Within r2SCAN, an O vacancy near the interface of monoclinic HfO2(001) on amorphous SiO2 (2.2 Å into the amorphous SiO2 from interface 1, total charge 0, reaction: among the atoms of Si-Si + a free H atom, a step that breaks Si-Si and Si-O and forms Si-H) (remark: one path at one site in one model; a more direct path may be much lower; the start is hardly a minimum; not checked against measurements) is found to have a forward barrier of 0.03 eV.
Within HSE06, O vacancy in the vicinity of the a-InGaZn₄O₇/a-HfO₂ interface (0.2 Å into the amorphous HfO2 from interface 1, total charge +2, reaction: H in the O vacancy + H on a nearby anion → the vacancy + H2) (remark: one path at one site in one model; may include a change elsewhere in the stack; not checked against measurements) is found to have a forward barrier of 1.02 eV, a reverse barrier of 1.20 eV and a reaction energy (final less initial state) of -0.19 eV.
Within RPBE, a regular Al-O bond near the interface of Al2O3 on Ge(001) (0.9 Å into the amorphous Al2O3 from interface 1, the upper (001) face of Ge against Al2O3, total charge 0, reaction: Al-O + H2 → Al-H + H-O) (remark: one path at one site in one model; not checked against measurements) is found to have a forward barrier of 2.35 eV.
Within HISS, a Si dangling bond (backed by three Si, a model of the Pb1 centre) near the interface of Si₄O₅N₂/Si(001) interface (1.0 Å into the Si from interface 2, total charge -1, reaction: Si-H → bare Si + H in a nearby bond) (remark: one path at one site in one model; a carrier stays in the bands, so the reacting atoms have another charge; the same calculation in HSE06 missed its lab check) is found to have a forward barrier of 2.75 eV.